Relaxed structures from a DFT study of an O vacancy near the interface of SiO2 on the polar faces of Al0.25Ga0.75N

They can include metastable forms and reference structures, such as a clean host or a free molecule. Learned potentials proposed many of the starting structures, and made any amorphous part.

A periodic cell (Al20Ga59H6N75O72Si33, charge +1, net moment 1 μB), relaxed in r2SCAN:
265
Lattice="11.4786 0 0 -0.4415 11.4701 0 0.8757 -0.6175 24.9292" pbc="T T T"
N 2.292 8.84 0.437
N 8.489 7.183 0.504
N 4.616 11.063 0.58
N 9.396 4.16 0.678
N 6.236 4.899 0.739
N 3.287 5.721 0.719
N 0.151 6.451 0.701
N 5.418 7.935 0.681
N 1.028 3.401 0.841
N 10.753 9.571 0.836
N 7.782 10.325 0.834
N 1.876 0.42 0.854
N 10.369 1.135 0.921
N 7.218 1.909 0.855
N 4.127 2.703 0.948
Ga 8.024 5.408 1.248
Ga 10.29 7.721 1.23
Ga 4.087 9.301 1.206
Ga 6.788 0.09 1.333
Ga 3.739 0.855 1.3
Ga 11.146 4.704 1.331
Ga 1.913 7.036 1.259
Ga 7.211 8.521 1.304
Al 1.05 10.072 1.274
Al 0.589 1.662 1.445
Ga 9.006 2.396 1.39
Ga 2.779 3.982 1.423
Al 5.013 6.179 1.37
Al 9.481 10.86 1.428
Ga 5.904 3.176 1.489
N 8.027 5.465 3.236
N 10.271 7.739 3.212
N 4.098 9.241 3.215
N 1.097 10.001 3.195
N 6.767 0.105 3.288
N 3.719 0.872 3.279
N 0.623 1.662 3.312
N 8.966 2.423 3.336
N 11.164 4.709 3.279
N 4.999 6.236 3.274
N 1.966 7.033 3.251
N 7.15 8.501 3.252
N 9.439 10.81 3.303
N 5.902 3.223 3.403
N 2.801 4.018 3.358
Ga 1.943 0.345 3.867
Ga 10.317 1.145 3.906
Ga 7.202 1.891 3.95
Ga 4.115 2.674 3.931
Ga 1.024 3.456 3.932
Ga 9.385 4.228 3.909
Al 6.312 4.994 3.908
Al 3.254 5.771 3.902
Ga 0.162 6.5 3.865
Ga 8.507 7.239 3.876
Al 5.415 8.006 3.857
Al 2.376 8.779 3.875
Ga 10.779 9.52 3.854
Ga 7.651 10.291 3.897
Ga 4.567 11.036 3.901
N 1.929 0.364 5.824
N 10.309 1.145 5.843
N 6.316 5.001 5.807
N 3.221 5.792 5.813
N 0.187 6.48 5.848
N 8.512 7.269 5.831
N 5.403 8.054 5.775
N 2.396 8.768 5.814
N 10.771 9.54 5.811
N 7.182 1.866 5.89
N 4.106 2.68 5.876
N 0.987 3.476 5.866
N 9.435 4.245 5.86
N 7.609 10.335 5.857
N 4.589 11.031 5.875
Ga 0.603 1.658 6.442
Ga 8.972 2.43 6.432
Ga 2.772 3.992 6.437
Al 11.175 4.728 6.438
Al 1.921 7.019 6.429
Ga 10.292 7.761 6.428
Al 4.133 9.283 6.444
Ga 1.052 10.056 6.449
Ga 9.415 10.816 6.408
Al 6.754 0.116 6.462
Ga 3.698 0.871 6.453
Ga 5.891 3.216 6.47
Ga 8.07 5.489 6.499
Ga 5.004 6.274 6.49
Ga 7.169 8.531 6.474
N 11.175 4.711 8.327
N 9.412 10.817 8.344
N 6.744 0.143 8.362
N 3.671 0.926 8.414
N 0.634 1.627 8.389
N 8.968 2.425 8.355
N 5.859 3.265 8.432
N 2.801 3.964 8.379
N 1.927 7.02 8.359
N 10.258 7.787 8.376
N 7.129 8.509 8.444
N 4.168 9.265 8.376
N 8.024 5.472 8.458
N 5.054 6.28 8.493
N 1.057 10.126 8.456
Ga 10.296 1.144 8.941
Al 4.109 2.72 8.914
Ga 0.103 6.5 8.935
Al 1.95 0.439 8.986
Ga 7.202 1.945 8.996
Ga 1.023 3.44 9.014
Ga 9.408 4.201 9.003
Ga 3.274 5.721 9.028
Ga 2.394 8.806 8.952
Ga 10.712 9.559 8.991
Ga 7.639 10.316 8.966
Ga 4.553 11.08 9.016
Al 6.313 4.986 9.122
Ga 8.503 7.261 9.085
Al 5.425 8.038 9.136
N 10.292 1.162 10.848
N 4.071 2.773 10.753
N 1.972 0.459 10.944
N 9.428 4.143 10.919
N 0.146 6.54 10.863
N 7.666 10.324 10.882
N 7.252 1.956 10.95
N 0.989 3.366 10.964
N 3.199 5.781 11.023
N 8.534 7.259 11.034
N 2.359 8.783 11.011
N 10.73 9.597 10.982
N 4.52 11.059 11.012
N 6.304 4.973 11.104
N 5.356 8.106 11.121
Al 1.864 7.005 11.182
Ga 1.03 10.133 11.253
Ga 6.786 0.158 11.491
Ga 3.8 1.044 11.46
Al 0.535 1.605 11.523
Al 9.014 2.409 11.536
Ga 5.814 3.119 11.543
Ga 11.189 4.718 11.511
Ga 9.389 10.884 11.496
Ga 2.742 3.937 11.64
Ga 7.226 8.566 11.646
Ga 8.158 5.432 11.669
Ga 10.311 7.772 11.728
Al 4.038 9.371 11.732
Ga 4.971 6.263 11.792
O 5.088 2.016 12.984
O 11.738 1.007 13.138
O 9.312 2.156 13.23
H 2.813 3.833 13.16
H 10.55 7.925 13.238
O 6.941 -0.07 13.255
O 11.367 5.161 13.259
O 8.672 5.236 13.393
O 7.537 8.916 13.419
O 3.358 9.629 13.466
O 4.921 6.245 13.645
O 9.112 11.053 13.623
Si 10.316 1.099 13.906
Si 7.527 10.419 13.974
Si 10.067 5.207 14.201
Si 5.195 2.194 14.606
O 6.395 3.284 14.883
Si 2.928 9.075 14.872
O 3.729 2.651 15.107
Si 4.276 6.261 15.109
O 10.184 3.965 15.232
O 3.07 5.181 15.246
O 10.074 6.511 15.203
O 3.482 7.701 15.312
O 5.466 0.789 15.351
O 10.647 1.417 15.454
O 7.065 10.482 15.523
O 1.181 3.214 15.672
Si 2.72 3.692 15.812
O 1.81 9.609 15.843
Si 11.098 2.901 16.001
O 7.816 5.408 15.988
Si 7.187 3.896 16.175
Si 6.476 -0.013 16.346
O 5.261 6.3 16.403
Si 8.964 6.545 16.363
O 8.583 8.126 16.622
O 10.835 9.588 16.672
O 8.24 2.828 16.778
Si 0.868 9.379 17.234
O 6.056 4.039 17.336
O 5.034 10.572 17.323
O 3.059 3.714 17.369
Si 9.403 9.28 17.423
O 10.707 2.943 17.584
O 8.496 10.594 17.737
Si 5.705 5.551 17.8
O 9.548 6.071 17.8
O 1.063 7.917 17.927
Si 9.169 2.817 18.126
O 1.354 10.541 18.25
O 7.012 6.113 18.61
Si 3.143 4.538 18.738
O 4.442 5.513 18.791
O 8.985 1.45 18.95
O 1.848 5.499 18.864
O 9.9 8.834 18.903
Si 4.926 10.974 18.922
Si 8.54 5.639 18.999
Si 8.445 -0.058 19.08
O 4.431 0.828 19.077
O 8.698 4.027 19.11
O 6.866 -0.071 19.323
Si 1.41 7 19.265
Si 1.642 -0.419 19.807
O 3.309 3.364 19.812
O 4.418 9.674 19.752
O 2.089 1.108 20.046
O 2.66 7.715 19.985
Si 3.568 1.797 20.084
Si 9.958 9.76 20.25
O 11.143 10.85 20.219
O 11.645 6.795 20.299
O 9.003 6.373 20.352
O 8.619 10.639 20.365
Si 3.266 9.031 20.704
O 2.093 10.141 20.788
Si 10.27 7.041 21.111
O 10.139 8.634 21.366
O 4.396 1.877 21.459
O 5.765 -0.288 22.09
O 3.648 8.615 22.227
Si 5.268 1.149 22.586
O 10.163 6.425 22.635
O 6.161 8.625 23.143
O 5.338 4.147 23.247
O 1.542 7.319 23.239
O 6.477 1.919 23.349
O 11.506 4.239 23.283
O 2.752 4.713 23.335
O 10.185 1.904 23.381
O 8.786 4.099 23.371
O 7.417 6.247 23.398
O 1.547 0.877 23.48
O 4.701 6.589 23.529
Si 2.697 8.377 23.543
Ga 6.019 10.358 23.525
O 8.202 -0.57 23.559
O 8.75 8.322 23.556
O 2.035 9.875 23.645
O 10.339 10.348 23.598
O 4.127 0.689 23.723
Ga 7.024 3.708 23.717
Ga 1.182 5.572 23.675
Si 8.971 6.738 23.696
Si 10.212 3.452 23.789
Si 4.205 5.067 23.845
Si 6.163 7.228 23.831
Ga 11.283 0.589 23.867
Si 2.725 -0.043 24.022
Si 8.868 9.853 23.989
H 1.933 2.778 24.744
H 11.572 9.042 24.743
H 8.054 1.265 24.758
H 5.081 2.133 24.862

A periodic cell (Al20Ga59H6N75O72Si33, charge +2), relaxed in HSE06:
265
Lattice="11.4786 0 0 -0.4415 11.4701 0 0.8757 -0.6175 24.9292" pbc="T T T"
N 8.507 7.191 0.504
N 2.318 8.843 0.462
N 4.638 11.068 0.606
N 9.416 4.165 0.692
N 3.309 5.72 0.732
N 0.177 6.453 0.722
N 5.433 7.938 0.7
N 6.251 4.898 0.756
N 1.899 0.417 0.883
N 10.385 1.14 0.949
N 7.234 1.911 0.885
N 1.046 3.396 0.871
N 10.77 9.571 0.864
N 7.796 10.336 0.865
N 4.142 2.694 0.966
Ga 10.307 7.718 1.249
Ga 4.108 9.303 1.234
Ga 3.759 0.849 1.339
Ga 8.039 5.413 1.258
Ga 1.937 7.034 1.284
Ga 7.227 8.522 1.319
Al 1.068 10.066 1.3
Ga 6.803 0.094 1.373
Ga 9.021 2.403 1.416
Ga 2.8 3.978 1.441
Ga 11.165 4.704 1.352
Al 5.031 6.177 1.391
Al 0.607 1.658 1.478
Ga 5.916 3.176 1.512
Al 9.5 10.861 1.456
N 8.038 5.45 3.248
N 10.281 7.721 3.231
N 4.112 9.228 3.239
N 1.11 9.983 3.221
N 6.775 0.091 3.321
N 3.732 0.856 3.311
N 0.635 1.644 3.343
N 11.175 4.694 3.299
N 5.011 6.219 3.294
N 1.981 7.014 3.273
N 7.161 8.486 3.267
N 9.45 10.795 3.329
N 8.976 2.41 3.361
N 5.911 3.208 3.426
N 2.816 4.001 3.377
Ga 1.956 0.326 3.892
Ga 10.324 1.129 3.928
Ga 9.395 4.215 3.93
Al 6.324 4.976 3.93
Al 3.268 5.75 3.927
Ga 0.175 6.481 3.884
Ga 8.513 7.22 3.892
Al 5.427 7.987 3.877
Al 2.39 8.756 3.895
Ga 10.788 9.501 3.871
Ga 7.66 10.274 3.917
Ga 4.577 11.018 3.932
Ga 7.211 1.878 3.975
Ga 4.127 2.659 3.96
Ga 1.038 3.443 3.951
N 6.322 4.966 5.832
N 3.231 5.753 5.84
N 8.513 7.237 5.847
N 5.411 8.019 5.796
N 2.403 8.731 5.834
N 10.771 9.508 5.832
N 1.936 0.331 5.851
N 10.308 1.115 5.867
N 7.183 1.837 5.914
N 4.112 2.647 5.907
N 0.998 3.446 5.886
N 9.44 4.216 5.881
N 0.194 6.446 5.869
N 7.612 10.303 5.876
N 4.591 11 5.906
Ga 0.605 1.628 6.447
Al 1.93 6.979 6.446
Ga 10.293 7.722 6.435
Ga 9.413 10.784 6.425
Al 6.761 0.084 6.481
Ga 3.702 0.84 6.482
Ga 8.969 2.402 6.451
Ga 5.894 3.183 6.502
Ga 2.779 3.954 6.47
Al 11.181 4.69 6.458
Ga 8.075 5.457 6.521
Ga 5.012 6.238 6.512
Ga 7.174 8.5 6.492
Al 4.14 9.244 6.46
Ga 1.058 10.016 6.453
N 6.746 0.099 8.383
N 0.625 1.583 8.392
N 8.954 2.386 8.375
N 2.805 3.907 8.419
N 11.178 4.654 8.35
N 1.934 6.965 8.38
N 10.251 7.73 8.382
N 4.171 9.212 8.393
N 9.399 10.771 8.37
N 3.665 0.876 8.459
N 5.858 3.215 8.469
N 8.024 5.427 8.483
N 5.058 6.226 8.519
N 7.13 8.467 8.466
N 1.056 10.065 8.462
Ga 10.289 1.111 8.927
Ga 0.105 6.45 8.931
Al 1.922 0.38 8.972
Ga 7.197 1.894 9.035
Al 4.117 2.674 8.962
Ga 1.024 3.38 9.041
Ga 9.405 4.155 9.023
Ga 2.398 8.75 8.959
Ga 10.709 9.499 8.969
Ga 7.621 10.27 8.994
Ga 4.564 11.02 9.017
Ga 3.279 5.666 9.053
Ga 8.497 7.215 9.106
Al 6.318 4.933 9.158
Al 5.43 7.983 9.152
N 10.271 1.118 10.835
N 4.086 2.687 10.825
N 1.917 0.38 10.931
N 9.429 4.085 10.944
N 0.143 6.484 10.853
N 7.641 10.276 10.936
N 7.245 1.882 10.991
N 0.983 3.282 10.999
N 2.355 8.718 11.028
N 10.718 9.531 10.96
N 4.516 10.993 11.02
N 6.311 4.906 11.142
N 3.195 5.706 11.054
N 8.524 7.211 11.058
N 5.362 8.045 11.13
Al 1.86 6.935 11.187
Ga 1.012 10.05 11.236
Ga 3.726 0.925 11.325
Ga 9.392 10.83 11.384
Ga 11.196 4.662 11.511
Ga 6.763 0.108 11.581
Al 0.495 1.52 11.554
Al 9.005 2.349 11.555
Ga 5.827 3.052 11.63
Ga 2.734 3.859 11.682
Ga 8.167 5.38 11.697
Ga 10.31 7.711 11.719
Ga 7.22 8.508 11.698
Al 4.046 9.299 11.727
Ga 4.974 6.203 11.799
O 11.623 0.799 13.121
O 5.25 2.049 13.146
O 9.28 2.057 13.244
H 2.818 3.709 13.205
O 11.454 5.165 13.236
H 10.579 7.903 13.226
O 6.799 -0.222 13.35
O 8.769 5.228 13.405
O 7.47 8.833 13.492
O 3.436 9.564 13.476
O 4.941 6.244 13.65
O 8.965 10.991 13.897
Si 10.24 0.986 13.96
Si 7.427 10.319 14.077
Si 10.17 5.215 14.192
Si 5.348 2.304 14.729
Si 2.954 8.995 14.847
O 6.365 3.573 14.872
Si 4.266 6.199 15.09
O 10.317 3.975 15.213
O 3.167 5.024 15.218
O 10.18 6.517 15.192
O 3.318 7.551 15.244
O 3.85 2.509 15.311
O 10.667 1.404 15.462
O 6.829 10.304 15.636
O 5.976 1.139 15.716
O 1.267 3.081 15.694
Si 2.788 3.591 15.875
O 1.964 9.652 15.867
Si 11.163 2.867 15.984
O 7.821 5.593 15.95
Si 7.205 4.095 16.147
Si 9.022 6.658 16.286
Si 6.271 -0.234 16.438
O 5.205 6.36 16.416
O 8.683 8.26 16.431
O 11.009 9.586 16.505
O 8.276 3.004 16.654
O 4.475 10.586 17.101
Si 0.98 9.403 17.197
Si 9.557 9.383 17.193
O 8.776 10.811 17.349
O 3.006 3.764 17.443
O 6.12 4.154 17.36
O 10.721 2.955 17.562
Si 5.683 5.64 17.816
O 9.524 6.239 17.766
O 1.133 7.955 17.912
Si 9.159 2.961 18.017
O 6.817 -0.116 18.162
O 1.344 10.577 18.252
Si 8.481 0.031 18.611
O 6.985 6.246 18.6
Si 5.115 -0.464 18.693
O 9.908 8.977 18.718
O 8.79 1.572 18.77
Si 3.12 4.597 18.799
O 4.428 5.558 18.814
Si 8.519 5.763 18.945
O 8.705 4.149 19.015
O 1.829 5.557 18.98
O 4.497 0.959 19.055
Si 1.42 7.087 19.291
O 4.4 9.813 19.718
Si 1.564 -0.381 19.797
O 3.301 3.418 19.873
O 2.1 1.124 20.005
O 2.707 7.797 19.958
O 8.403 10.694 19.953
Si 3.553 1.854 20.11
Si 9.815 9.867 20.072
O 11.031 10.937 20.153
O 8.999 6.44 20.31
O 11.624 7.033 20.301
Si 3.244 9.11 20.713
O 2.024 10.172 20.768
Si 10.208 7.18 21.08
O 9.883 8.77 21.224
O 4.381 1.853 21.471
O 5.846 -0.248 22.082
O 3.658 8.697 22.214
Si 5.281 1.154 22.602
O 10.145 6.552 22.59
O 5.381 4.224 23.23
O 1.619 7.309 23.236
O 6.143 8.647 23.175
O 11.482 4.323 23.287
O 10.248 1.938 23.383
O 6.452 1.96 23.369
O 8.801 4.119 23.388
O 2.78 4.7 23.357
O 7.422 6.279 23.406
O 1.576 0.868 23.513
O 8.23 -0.548 23.579
O 4.684 6.632 23.556
Si 2.746 8.381 23.566
O 8.732 8.356 23.589
Ga 6.048 10.383 23.551
O 10.358 10.359 23.636
O 4.156 0.645 23.723
Ga 7.039 3.738 23.737
Ga 1.225 5.579 23.701
Si 8.973 6.775 23.7
O 2.054 9.865 23.68
Si 10.231 3.481 23.804
Ga 11.306 0.604 23.903
Si 4.226 5.088 23.86
Si 6.165 7.247 23.854
Si 8.887 9.876 24.03
Si 2.746 -0.056 24.057
H 8.07 1.261 24.79
H 1.952 2.759 24.776
H 11.591 9.055 24.774
H 5.108 2.11 24.883

A periodic cell (Al20Ga59H6N75O72Si33, charge +1, net moment 1 μB), relaxed in HSE06:
265
Lattice="11.4786 0 0 -0.4415 11.4701 0 0.8757 -0.6175 24.9292" pbc="T T T"
N 8.495 7.189 0.506
N 2.298 8.845 0.462
N 4.622 11.068 0.591
N 9.4 4.166 0.691
N 3.294 5.726 0.725
N 0.16 6.453 0.716
N 5.424 7.942 0.692
N 6.237 4.903 0.75
N 1.882 0.422 0.883
N 10.37 1.142 0.94
N 7.219 1.913 0.874
N 1.032 3.402 0.859
N 10.754 9.571 0.857
N 7.783 10.331 0.854
N 4.128 2.703 0.959
Ga 10.294 7.721 1.241
Ga 4.094 9.306 1.217
Ga 6.79 0.093 1.348
Ga 3.746 0.855 1.316
Ga 11.15 4.706 1.341
Ga 8.026 5.415 1.252
Ga 1.92 7.038 1.272
Ga 7.216 8.522 1.31
Al 1.05 10.073 1.29
Ga 9.007 2.402 1.404
Ga 2.785 3.984 1.429
Al 5.017 6.183 1.378
Al 9.485 10.864 1.441
Al 0.591 1.664 1.463
Ga 5.903 3.181 1.5
N 8.026 5.461 3.24
N 10.27 7.731 3.222
N 4.099 9.238 3.223
N 1.097 9.994 3.21
N 6.765 0.101 3.3
N 3.721 0.868 3.292
N 0.622 1.657 3.328
N 8.965 2.42 3.349
N 11.163 4.705 3.287
N 4.998 6.232 3.281
N 1.967 7.025 3.26
N 7.15 8.496 3.258
N 9.438 10.805 3.315
N 5.9 3.22 3.413
N 2.802 4.014 3.365
Ga 1.945 0.339 3.871
Ga 10.314 1.139 3.913
Ga 4.114 2.671 3.942
Ga 1.024 3.455 3.937
Ga 9.384 4.225 3.916
Al 6.311 4.989 3.916
Al 3.255 5.764 3.911
Ga 0.163 6.492 3.872
Ga 8.503 7.232 3.882
Al 5.414 8 3.862
Al 2.379 8.769 3.881
Ga 10.777 9.512 3.859
Ga 7.649 10.285 3.901
Ga 4.566 11.03 3.912
Ga 7.199 1.887 3.956
N 1.928 0.35 5.825
N 6.312 4.987 5.814
N 3.22 5.775 5.82
N 8.506 7.256 5.835
N 5.401 8.039 5.779
N 2.394 8.752 5.816
N 10.765 9.525 5.816
N 10.303 1.132 5.852
N 7.173 1.855 5.893
N 4.1 2.668 5.886
N 0.986 3.464 5.87
N 9.431 4.234 5.865
N 0.184 6.464 5.853
N 7.605 10.321 5.86
N 4.583 11.019 5.883
Ga 0.603 1.645 6.433
Ga 8.961 2.42 6.428
Ga 2.767 3.977 6.449
Al 11.172 4.71 6.445
Al 1.92 7.002 6.429
Ga 10.287 7.742 6.425
Al 4.13 9.266 6.446
Ga 1.052 10.04 6.44
Ga 9.408 10.8 6.41
Al 6.751 0.103 6.462
Ga 3.692 0.858 6.46
Ga 5.884 3.202 6.478
Ga 8.065 5.476 6.503
Ga 5 6.26 6.494
Ga 7.163 8.519 6.476
N 8.948 2.411 8.348
N 11.169 4.68 8.336
N 6.74 0.125 8.36
N 3.659 0.904 8.423
N 0.629 1.605 8.377
N 5.85 3.242 8.44
N 2.791 3.942 8.392
N 1.922 6.995 8.355
N 10.251 7.756 8.369
N 7.121 8.492 8.446
N 4.163 9.242 8.373
N 1.055 10.1 8.438
N 9.402 10.792 8.353
N 8.016 5.452 8.46
N 5.046 6.258 8.493
Ga 10.288 1.14 8.898
Al 4.101 2.7 8.923
Ga 0.103 6.474 8.927
Ga 2.389 8.781 8.949
Al 1.931 0.408 8.977
Ga 7.191 1.921 9.007
Ga 1.016 3.404 9.027
Ga 9.396 4.178 9.005
Ga 3.267 5.701 9.035
Ga 10.722 9.525 8.959
Ga 7.617 10.295 8.966
Ga 4.552 11.056 9.003
Al 6.304 4.965 9.127
Ga 8.493 7.242 9.083
Al 5.417 8.015 9.139
N 10.271 1.155 10.8
N 4.061 2.738 10.769
N 1.942 0.418 10.938
N 9.415 4.108 10.921
N 0.142 6.507 10.851
N 10.735 9.558 10.948
N 7.652 10.307 10.902
N 7.238 1.92 10.963
N 0.97 3.307 10.983
N 3.188 5.752 11.025
N 8.519 7.239 11.028
N 2.348 8.751 10.986
N 4.52 11.04 10.987
N 6.294 4.943 11.099
N 5.349 8.082 11.117
Al 1.855 6.978 11.188
Ga 1.027 10.091 11.276
Ga 9.408 10.861 11.327
Ga 3.762 0.991 11.391
Ga 6.768 0.135 11.538
Al 0.492 1.536 11.542
Al 9.001 2.371 11.541
Ga 11.18 4.683 11.498
Ga 5.805 3.094 11.555
Ga 2.724 3.906 11.646
Ga 8.146 5.408 11.659
Ga 10.301 7.737 11.712
Ga 7.214 8.539 11.663
Al 4.025 9.355 11.718
Ga 4.965 6.238 11.797
O 5.12 2.035 13.021
O 11.591 0.743 13.073
O 9.29 2.038 13.218
H 2.793 3.815 13.17
O 11.374 5.145 13.233
H 10.539 7.911 13.222
O 6.835 -0.17 13.305
O 8.685 5.237 13.374
O 7.484 8.864 13.443
O 3.355 9.681 13.38
O 4.968 6.166 13.641
Si 10.241 0.975 13.966
O 8.949 11.005 13.999
Si 7.42 10.337 14.064
Si 10.079 5.2 14.175
Si 5.189 2.269 14.622
O 6.415 3.306 14.894
Si 3.235 9.292 14.93
O 3.743 2.763 15.117
Si 4.311 6.323 15.095
O 10.176 3.941 15.181
O 10.115 6.489 15.182
O 3.651 7.807 15.208
O 3.063 5.288 15.266
O 10.741 1.435 15.431
O 5.412 0.888 15.466
O 1.198 3.295 15.646
O 6.678 10.264 15.553
Si 2.723 3.798 15.817
O 1.97 9.635 15.857
Si 5.243 10.868 15.914
Si 11.129 2.927 15.963
O 7.842 5.428 15.98
Si 7.209 3.923 16.175
Si 9.002 6.557 16.332
O 5.284 6.314 16.406
O 8.666 8.152 16.541
O 10.967 9.564 16.596
O 8.251 2.836 16.748
Si 0.997 9.398 17.187
O 6.087 4.062 17.34
Si 9.521 9.302 17.312
O 3.038 3.789 17.377
O 4.673 10.509 17.355
O 10.729 2.98 17.543
O 8.625 10.642 17.535
Si 5.727 5.571 17.797
O 9.564 6.099 17.779
O 1.163 7.954 17.937
Si 9.195 2.838 18.078
O 1.378 10.569 18.248
O 7.036 6.132 18.603
Si 3.159 4.578 18.761
O 4.473 5.53 18.8
O 9.951 8.871 18.815
Si 5.33 -0.469 18.919
O 6.886 -0.103 18.945
Si 8.481 -0.065 18.866
O 8.998 1.453 18.86
O 1.877 5.542 18.939
Si 8.563 5.65 18.972
O 4.48 0.886 19.14
O 8.724 4.037 19.07
Si 1.455 7.059 19.29
Si 1.637 -0.403 19.796
O 3.322 3.387 19.817
O 4.464 9.742 19.842
O 2.094 1.123 20.039
O 2.711 7.756 20.022
Si 3.561 1.828 20.117
Si 9.938 9.782 20.162
O 8.578 10.636 20.183
O 11.134 10.861 20.204
O 9.04 6.362 20.327
O 11.669 6.899 20.31
Si 3.28 9.079 20.745
O 2.09 10.169 20.788
Si 10.267 7.084 21.092
O 10.041 8.672 21.304
O 4.345 1.898 21.517
O 5.818 -0.229 22.089
O 3.649 8.679 22.273
Si 5.257 1.17 22.611
O 10.159 6.475 22.618
O 5.365 4.215 23.229
O 6.165 8.643 23.163
O 11.496 4.274 23.298
O 2.769 4.718 23.349
O 1.57 7.317 23.26
O 10.209 1.924 23.393
O 6.437 1.959 23.391
O 8.791 4.113 23.39
O 7.421 6.269 23.407
O 1.559 0.884 23.522
Ga 6.031 10.379 23.526
O 8.214 -0.556 23.585
O 4.693 6.626 23.554
O 8.749 8.34 23.578
Si 2.702 8.387 23.579
O 10.345 10.356 23.637
O 4.141 0.642 23.741
Ga 7.027 3.737 23.729
Ga 1.202 5.575 23.691
Si 8.976 6.758 23.696
O 2.007 9.869 23.696
Si 10.217 3.468 23.803
Si 6.167 7.245 23.844
Ga 11.289 0.6 23.886
Si 4.217 5.092 23.851
Si 8.874 9.864 24.015
Si 2.725 -0.051 24.055
H 8.056 1.268 24.78
H 1.934 2.764 24.765
H 11.575 9.054 24.767
H 5.101 2.125 24.876
